We ran DFT-HSE06 on a 2D sheet of Sn₂SeTe (biaxial strain ε∥ = +2.4%) and found that its theoretical bandgap energy is 1.12 eV.

We ran DFT-HSE06 on Zr2TiCN2 (P3m1) (+1.2% shear strain between [0001] and [1-100]) and found that its theoretical bandgap energy is 0.00 eV.

When AgGa₅ (I4/mcm) is calculated with TM, the theoretical bandgap energy is 0.00 eV.

When Na₂Al₂As₃ (P2₁/c) (biaxial ε∥ = +1.2%, (010) plane) is calculated with DFT-PBEsol, the theoretical bandgap energy is 1.04 eV.

When HfPbO₄ (Cmmm) (keeping the HfSnO₄ lattice) is calculated with DD-PBE0, the theoretical bandgap energy is 3.47 eV.

We ran DFT (LDA) on K₄TlInCl₆ (C2/m) and found that its theoretical bandgap energy is 3.28 eV.

When Pb6GeSi5 (P3m1) (on the lattice of Sn6GeSi5) is calculated with DFT-HSE06, the theoretical bandgap energy is 0.00 eV.

We ran DFT-HSE06 on Na₂CrO₄ (R-3) (biaxial ε∥ = -0.5%, (0001) plane) and found that its theoretical bandgap energy is 4.40 eV.

When Ca₂Pt₂Zn (Immm) is calculated with vdW-DF3-opt2, the theoretical bandgap energy is 0.00 eV.

We ran mBJ on Mg₄SSe₂Te (Fmm2) and found that its theoretical bandgap energy is 3.70 eV.

When Zn₃Al₄Ga (R-3m) (strained +1.2% in shear between [1-100] and [11-20]) is calculated with DFT-HSE06, the theoretical bandgap energy is 0.00 eV.

We ran DFT-PBEsol on TiIrCu4 (F-43m) (+2.4% biaxial strain in the (001) plane, other dimensions held) and found that its theoretical bandgap energy is 0.00 eV.